Compound & Case & Method & Remark & Result \\
\hline
Si2Cl6 on iPr-amd-precovered Co/Si-terminated CoSi(100) (1.3 iPr-amd/nm²) & 1.56 nm² cell, iPr-amd: N,N'-diisopropylacetamidinate & rev-vdW-DF2 & this method missed its lab check on clean surfaces; an adsorbed state may be short-lived; the clean surface's cell may differ in width & change in adsorption energy relative to the clean surface (positive = weaker binding) 0.39 eV \\
the gas-phase ligand exchange HfHF3 + SiH4 → HfH2F2 + SiH3F & - & CCSD(T)//ωB97X-D3(BJ) & not checked against measurements & heat of reaction ΔH at 298 K 107.6 kJ mol⁻¹ \\
cubic diamond (carbon) & complex formed by substitutional Mg and substitutional Si, lowest-energy structure taken separately for each charge & DFT-HSE06 & - & lowest eigenvalue of the elastic dipole tensor in charge state -1, with the Fermi level at the VBM (positive for lattice expansion) 34.2 eV; median eigenvalue of P_ij for q = -1 and E_F = E_v (positive = lattice expansion) 54.5 eV; largest elastic dipole eigenvalue at charge -1, Fermi energy at the valence-band maximum (positive if the lattice expands) 57.1 eV \\
amorphous Ga-Zn oxide (Ga:Zn = 1:5) & O atom (neighbours Ga at 1.87 Å (which has 4 O), Zn at 2.00 Å (4 O), Zn at 2.06 Å (3 O), Zn at 2.08 Å (4 O)), defect-free, quenched sample 1, 1 eV broadening, energy scale calibrated to ZnO's measured peak & r²SCAN with a full core hole & such values missed their lab check; a learned potential made the glass & photon energy at which the O K-edge absorption cross section first reaches 0.25 Mb 532.35 eV; spectral centroid E_c of the oxygen K-edge absorption in the range 528 to 548 eV 538.44 eV; energy of the sole O K-edge XANES peak 537.3 eV \\